Computed values

Q: What does DFT-PBEsol give for Mg2 Pb3 S5 in R$\bar{3}$m, #166?
A: The lowest q = 0 optical phonon frequency ν$_{opt}$ (minus sign if imaginary) is 39.42 1/cm.